{"compound": "hydroxylated monoclinic HfO2(-111), with 2.3 terminal OH and 2.3 bridging OH per nm²", "system": "surface Hf atom (bonded to 6 O, and to O of the adsorbate; 1.9 Å below the adsorbate-free surface's top heavy atom; one of 2 alike) beside intact adsorbed MeSO3H, coverage 0.76 per nm²", "method": "PBEsol ΔSCF on r2SCAN+rVV10 geometries", "remark": "its lab check passed, but had no case like this; its calibration, in a metal, may not carry over; at best metastable, as a reacted form is lower; less sure for a transition metal in a compound", "Hf 4f7/2 XPS binding energy referred to the vacuum level of the surface before adsorption and calibrated to a single measured peak [eV]": 21.19}